First-principles data

formula & space group & system & method & result & lab value \\
\hline
wurtzite BN & - & - & DFT (PBEsol) & Hill shear modulus 390.8 GPa; aggregate Young's modulus Y (VRH) 876.6 GPa; c11 952.2 GPa; c12 139.2 GPa; c13 59.26 GPa & BN (cubic (c-BN), F-43m): shear modulus = 405 GPa; BN (hexagonal, P63/mmc): Young's modulus = 33.8 GPa (ceramic, 298 K, hot-pressed, perpendicular to pressing direction) \\
ordered Al0.5Ga0.5P & #115 & - & DFT (PBEsol) & Hill shear modulus 49.14 GPa; aggregate Young's modulus Y (VRH) 123.8 GPa; maximum phonon frequency at Γ (simulation cell) 433.6 cm-1; ΔE_mix vs. F-43m GaP and F-43m AlP 4.163 meV atom⁻¹; Hill-averaged Poisson ratio 0.260; polycrystalline P-wave velocity 6.831 km s⁻¹ & - \\
SrPbTe2 & P4/mmm & - & DFT (PBEsol) & Hill shear modulus 21.16 GPa; aggregate Young's modulus Y (VRH) 53.88 GPa; maximum phonon frequency at Γ (simulation cell) 139.3 cm-1; Hill-averaged Poisson ratio 0.273; polycrystalline P-wave velocity 3.221 km s⁻¹; polycrystalline shear wave velocity 1.800 km s⁻¹ & - \\
L12 CuAu3 & - & - & PET-OMAD-S (machine-learned potential) & Hill shear modulus 34.55 GPa; aggregate Young's modulus Y (VRH) 96.55 GPa; c11 190.2 GPa; c12 139.4 GPa; c44 42.46 GPa; Hill-averaged Poisson ratio 0.397 & - \\
ordered Sc0.5In0.25Al0.25N & #166 & - & DFT (PBEsol) & Hill shear modulus 123.7 GPa; aggregate Young's modulus Y (VRH) 311.0 GPa; c11 407.6 GPa; c12 134.2 GPa; c13 102.9 GPa & - \\
Y3LuPt4Sb4 & P-43m & - & DFT (PBEsol) & Hill shear modulus 53.77 GPa; aggregate Young's modulus Y (VRH) 139.1 GPa; maximum phonon frequency at Γ (simulation cell) 204.8 cm-1; ΔE_mix vs. F-43m YPtSb and F-43m LuPtSb 0.510 meV atom⁻¹; Hill-averaged Poisson ratio 0.293; polycrystalline P-wave velocity 4.228 km s⁻¹ & - \\
AlBAs2 & R3m & -1.5% biaxial strain in the (0001) plane & DFT (PBEsol) & Hill shear modulus 62.15 GPa; aggregate Young's modulus Y (VRH) 154.2 GPa; c11 183.3 GPa; c12 49.92 GPa; c13 47.80 GPa; c33 241.3 GPa & - \\
intermetallic Pd2AuAgSn & #156 & - & PET-MAD-S 1.6 (machine-learned potential) & Hill shear modulus 18.47 GPa; aggregate Young's modulus Y (VRH) 52.42 GPa; c11 136.6 GPa; c12 109.3 GPa; c13 74.07 GPa; c33 186.0 GPa & - \\
Ti2HfCN2 & #156 & - & PET-OMat-S (machine-learned potential) & Hill shear modulus 162.9 GPa; aggregate Young's modulus Y (VRH) 402.3 GPa; c11 465.2 GPa; c12 142.5 GPa; c13 151.2 GPa; c33 452.1 GPa & - \\
4H-Au & - & - & PET-OMat-S (machine-learned potential) & Hill shear modulus 9.87 GPa; aggregate Young's modulus Y (VRH) 28.90 GPa; c11 149.0 GPa; c12 132.4 GPa; c13 120.6 GPa; c33 146.4 GPa & Au (fcc, Fm-3m): shear modulus = 28.5 GPa, Young's modulus = 81 GPa \\
MgZnSe2 & R-3m & - & MACE-MPA-0 (machine-learned potential) & Hill shear modulus 31.27 GPa; aggregate Young's modulus Y (VRH) 81.19 GPa; c11 113.2 GPa; c12 48.12 GPa; c13 40.31 GPa; c33 119.3 GPa & - \\
intermetallic Ag2InAu & #123 & - & SevenNet-0 (machine-learned potential) & Hill shear modulus 9.74 GPa; aggregate Young's modulus Y (VRH) 28.22 GPa; c11 106.8 GPa; c12 88.69 GPa; c13 80.82 GPa; c33 101.0 GPa & - \\